{"compound": "ZnGa2SnN4", "space_group": "Pmn21", "method": "hybrid DFT (HSE06)", "theoretical Eg^dir [eV]": 2.08}
{"compound": "Mg2Zn2SiN4", "space_group": "Pbca", "system": "non-spin-polarized", "method": "DFT (r2SCAN)", "theoretical Eg^dir [eV]": 1.44}
{"compound": "BeSi2O5", "space_group": "P-1", "method": "hybrid DFT (HSE06)", "theoretical Eg^dir [eV]": 7.74}
{"compound": "Ag2ScCl7", "space_group": "P-1", "method": "r2SCAN+rVV10", "theoretical Eg^dir [eV]": 0.08}
{"compound": "Pb8O7S", "space_group": "Pm", "method": "hybrid DFT (HSE06)", "theoretical Eg^dir [eV]": 1.82}
{"compound": "CoMnO2(BO3)", "space_group": "P21/c", "method": "r2SCAN+U", "theoretical Eg^dir [eV]": 1.70}
{"compound": "MnAl2Si", "space_group": "P42/mnm", "method": "DFT (r2SCAN)", "theoretical Eg^dir [eV]": 0.57}
{"compound": "PtO(NO3)2", "space_group": "P21/c", "method": "HSE06+D3", "theoretical Eg^dir [eV]": 3.23, "density [g cm⁻³]": 4.49}
{"compound": "Sr2RuO5", "space_group": "P21/c", "method": "hybrid DFT (HSE06)", "theoretical Eg^dir [eV]": 2.66, "density [g cm⁻³]": 5.01}
{"compound": "LiFeAlH6", "space_group": "P31c", "method": "hybrid DFT (HSE06)", "theoretical Eg^dir [eV]": 3.52}
{"compound": "Ni3ZrO5", "space_group": "Pc", "method": "r2SCAN+U", "theoretical Eg^dir [eV]": 3.55}
{"compound": "K3Li2Ti2F11", "space_group": "Immm", "method": "r2SCAN+U", "theoretical Eg^dir [eV]": 2.00}
{"compound": "AgCuFeAlTe4", "space_group": "Pmm2", "method": "hybrid DFT (HSE06)", "theoretical Eg^dir [eV]": 0.89, "theoretical electronic band gap Eg with SOC included [eV]": 0.82}
{"compound": "Be4SiO3N2", "space_group": "I-4m2", "method": "hybrid DFT (HSE06)", "theoretical Eg^dir [eV]": 6.04}
{"compound": "KMgCoFe3O8", "space_group": "P3", "method": "hybrid DFT (HSE06)", "theoretical Eg^dir [eV]": 2.62, "density [g cm⁻³]": 4.00, "decomposition energy ΔEd (compound minus competing phases) [meV/atom]": 86}
{"compound": "Y2Mn2O3S2", "space_group": "I4/mmm", "method": "DFT (r2SCAN)", "theoretical Eg^dir [eV]": 1.42}
{"compound": "Mg8Fe2O11", "space_group": "P-1", "method": "hybrid DFT (HSE06)", "theoretical Eg^dir [eV]": 3.53}
{"compound": "selenium monoxide", "space_group": "P1", "method": "r2SCAN+rVV10", "theoretical Eg^dir [eV]": 1.32}
{"compound": "LiAlO2", "space_group": "I-42d", "method": "hybrid DFT (HSE06)", "theoretical Eg^dir [eV]": 7.15}
{"compound": "NiAl3SiN5", "space_group": "P2221", "method": "DFT (r2SCAN)", "theoretical Eg^dir [eV]": 0.89}
{"compound": "Mg3Al2Si3O12", "space_group": "Ia-3d", "method": "hybrid DFT (HSE06)", "theoretical Eg^dir [eV]": 7.11, "measured": "band gap 8.7 eV (pyrope, 300 K, normal-incidence specular reflectance)"}
{"compound": "Mg11Ni2Mn7Ge10O40", "space_group": "R-3m", "method": "r2SCANh", "theoretical Eg^dir [eV]": 2.18, "density [g cm⁻³]": 4.91, "decomposition energy ΔEd (compound minus competing phases) [meV/atom]": 10}
{"compound": "Mn2WO6", "space_group": "P321", "method": "r2SCAN+U", "theoretical Eg^dir [eV]": 0.41}
{"compound": "Si2CO2", "space_group": "C2", "method": "r2SCAN+rVV10", "theoretical Eg^dir [eV]": 4.33}